Calculated properties

orthorhombic SrPbCa2Zn2S6 (Amm2)
functional: PBEsol
remark: doubtful
hole effective mass (harmonic mean over directions): 0.939 m0

tetragonal ScZrP2 (P4/mmm), (110) face, 10.5 Å thick
functional: PET-OMAD-S (machine-learned potential)
surface energy σ: 0.9 J m-2

MoNiCu2 (P4mm)
functional: HSE12s
calculated VBM–CBM gap: 0.0 eV

tetragonal Mg2IrSi2 (P4/mbm)
functional: PBEsol
calculated VBM–CBM gap: 0.0 eV

monoclinic MnGeS4 (C2/m)
functional: PBEsol+DMFT
largest long-lived d-shell local moment in the paramagnetic state: 2.973 Bohr magnetons
largest instantaneous d-shell magnetic moment: 3.234 Bohr magnetons

cubic ZrCoNiZn (F-43m), (110) face, 6.3 Å thick
functional: r²SCAN+rVV10
work function: 4.2 eV

monoclinic Na3LiNpO5 (Cm)
functional: HISS
calculated VBM–CBM gap: 5.1 eV

rhombohedral Nb3W3PtAl (R3)
functional: r2SCAN
electronic density of states near the Fermi level (within about 0.4 eV): 0.986 states/eV per atom
energy relative to the composition-weighted average of W6PtAl and Nb6PtAl in their Pm-3 forms: 34.24 meV per atom

V5Ga2Si (I4/mcm)
functional: HSE06
bulk modulus: 190 GPa

trigonal SrPt2CuSi2 (P-3m1), (10-10) face, 10.8 Å thick
functional: r²SCAN+SOC
work function: 4.5 eV

trigonal Ta3VCr7Al (P3m1), neutral Cr vacancy defect (Va_Cr) (site 2 of 3), 36-atom simulation cell
functional: r2SCAN
electronic density of states near the Fermi level (within about 0.4 eV): 0.851 states/eV per atom

monoclinic Hf2WTiO8 (C2)
functional: PBEsol
electronic density of states near the Fermi level (within about 0.4 eV): 0.444 states/eV per atom
spin polarisation in the vicinity of the Fermi level: 49.83 %
max. atomic spin moment ms: 0.635 Bohr magnetons

monoclinic MnAt2 (C2/m), neutral Mn self-interstitial (Mn_i), 36-atom simulation cell
functional: mBEEF
remark: doubtful: the moment doesn't fit the electron count, so bands are partly filled on this k-mesh
total spin magnetic moment of the cell: 4.247 Bohr magnetons
max. atomic spin moment ms: 4.481 Bohr magnetons

hexagonal MoCo5 (P-62m), (10-10) face, 7.5 Å thick
functional: vdW-DF2
magnetization M: 0.8 Bohr magnetons per atom

monoclinic Zr2Ta3Si4 (P21/c), (010) face, 10.2 Å thick
functional: r²SCAN+SOC
electronic density of states near the Fermi level (within about 0.2 eV): 0.458 states/eV per atom

Nb6MnRh (Pm-3), neutral Rh vacancy, 32-atom cell, from the pure elements
functional: r2SCAN
E_f: 4.9 eV

monoclinic Zn4STeSe2 (Pm)
functional: PBEsol
conduction-band effective mass: 0.11 m0

rhombohedral Al8AsP3Sb4 (R-3m)
functional: LAK
remark: doubtful: it includes the strain energy of another functional's geometry
energy relative to the composition-weighted average of Al2AsSb and Al2PSb in their R-3m forms: 3.647 meV per atom

trigonal In3AlAs4 (P3m1), (11-20) face, 4.2 Å thick
functional: PBEsol
CBM depth below vacuum: 3.6 eV

In6PAs2Sb3 (P3m1), Si substituting for As (site 2 of 2), 1 in 6
functional: vdW-DF-cx
remark: doubtful: it includes the strain energy of another functional's geometry
ΔE_sub: 1.1 eV

monoclinic La2Fe2Al2C (C2/m), K replacing La (K_La), 1 out of 8
functional: AM05
remark: doubtful: it includes the strain energy of another functional's geometry
ΔE_sub: 3.0 eV

rhombohedral Ag2ZrCl6 (R-3)
functional: PBEsol
remark: without LO-TO splitting
highest Γ-point phonon frequency: 319 cm-1

LiF2H (P63/mmc), neutral F vacancy, 32-atom cell, from the pure elements
functional: PBEsol
E_f: 6.5 eV

orthorhombic lanthanum tantalate, Sc replacing Ta (Sc_Ta), 1 out of 4
functional: AM05
total spin magnetic moment of the cell: 2 Bohr magnetons
max. atomic spin moment ms: 0.574 Bohr magnetons